DFT results

With r2SCAN, we obtain for trigonal Ga2 In1 N3 Ti9 (space group P3̄m1, No. 164) (remark: doubtful: the cell and its end members may not have kept one structure) a ΔE_mix vs. Pm3̄m Ti₃InN and Pm3̄m Ti₃GaN of 4.047 meV per atom.